With MACE-MPA-0 (machine-learned potential), we obtain for BaIr2As2 (I4/mmm) a ΔEf of -0.62 eV/atom.

Calculations on ordered Sc₀.₅In₀.₅N (Pmc2₁) with PET-OMAD-S (machine-learned potential) yield a ΔEf of -0.89 eV/atom.

Calculations on Ag₃AuIn₈ (P422) with LDA yield a ΔEf of -0.10 eV/atom.

With GGA-PBEsol, we obtain for InGaNb₂O₈ (P2) a ΔEf of -2.38 eV/atom.

Calculations on TaV₂Ge₂ (P4/mbm) with r²SCAN yield a ΔEf of -0.28 eV/atom.

Calculations on Cd5SSeTe3 (Cm) with r2SCAN+SOC (remark: doubtful: it includes the strain energy of another functional's geometry) yield a ΔEf of -0.63 eV/atom.

Calculations on Mo₆Ag (Fmmm) with r2SCAN+SOC (remark: doubtful: it includes the strain energy of another functional's geometry) yield a ΔEf of 0.15 eV/atom.

With GGA-PBEsol, we obtain for HfO2 (Pbcn) a ΔEf of -3.65 eV/atom. Experimentally, HfO2 (phase not stated) has a formation enthalpy of -1118 kJ/mol.